* monoclinic Na2NiZnO4 (P2/m, No. 10), uniaxial strain ε = -2.4% along [100]: r²SCAN lattice constant a 5.127 Å, lattice constant b 2.951 Å, lattice constant c 5.524 Å, density 4.896 g/cm³, mean distance to the nearest neighbour 2.032 Å, shortest distance from Ni to its first shell of neighbours 1.899 Å
* tetragonal Na2LiSbSe4 (I-4, No. 82): CAM-B3LYP calculated band gap 5.26 eV
* Pt2AgZn (Pmm2): GGA-PBEsol phonon-limited resistivity at 300 K 6.3 μΩ cm
* YInSc2Te2 (P4mm), +1.6% biaxial strain in the (001) plane, other dimensions held: PET-OMat-S (machine-learned potential) energy relative to the unstrained cell 5.047 meV/atom, mean in-plane stress, positive in tension 1.804 GPa
* Sn2Cd3STe4 (R3m): HSE calculated smallest direct gap 1.576 eV
* cubic PtRu3 (Pm-3m, No. 221): r²SCAN density of states within about 0.2 eV of the Fermi level 0.972 states/eV per atom, mean Fermi velocity 6.295 10⁵ m/s
* post-perovskite magnesium metasilicate, +2% [010] uniaxial strain, lateral dimensions fixed: HSE calculated band gap 6.78 eV; vs experiment: unstrained MgSiO3 (enstatite, Pbca): band gap 8.8 eV (300 K, normal-incidence specular reflectance)
* tetragonal NiCuIn4 (P4/mmm, No. 123), under an applied pressure of 6 GPa: TM volume 18.5 Å³ per atom
* monoclinic ordered HfGe0.5Si0.5O4 (C2/m, No. 12): BEEF-vdW formation energy -2.73 eV per atom
* CsK3Ag2As2 (Pm): r²SCAN electron effective mass 0.32 electron masses
* monoclinic Zn7S2Se2Te3 (C2/m, No. 12), constrained to the Sn7S2Se2Te3 lattice: r²SCAN lowest optical phonon at the zone centre (negative if imaginary) -87.83 cm⁻¹
* monoclinic GaCl2Br (C2/m, No. 12): PET-OMAD-S+D3(BJ) (machine-learned potential) (remark: without LO-TO splitting) highest zone-center phonon 425 cm⁻¹
* 2H-tin disulfide: r²SCAN+D3(BJ) volume 23.0 Å³ per atom
* tetragonal ScAlGe (I4/mmm, No. 139): PET-OMat-S (machine-learned potential) bulk modulus 84 GPa
* rhombohedral PtFe2Ni (R-3m, No. 166): GGA-PBEsol magnetic moment 1.57 μB per atom
* TaO (R-3m), at 8 GPa: HISS density of states within about 0.2 eV of the Fermi level 0.335 states/eV per atom, mean Fermi velocity 9.956 10⁵ m/s